First-principles data

Task: estimate the PBE result for the (11-20) surface of Sn3Si (R3m) (4.5 Å film, hydrogen-capped).
Answer: electron affinity (EA) 3.45 eV

Q: What does PBE+D3 give for a sheet of LiBiCl4 (C2/m) (1 layer)?
A: The electron affinity (EA) is 4.55 eV.